DFT results

Crystal & Symmetry & System & Method & Calculated direct band gap [eV] \\
\hline
orthorhombic C$_2$H$_6$Cl$_5$SeTa & Cmc2$_1$, No. 36 & (001) biaxial strain, ε = +1% & SG4 & 2.290 \\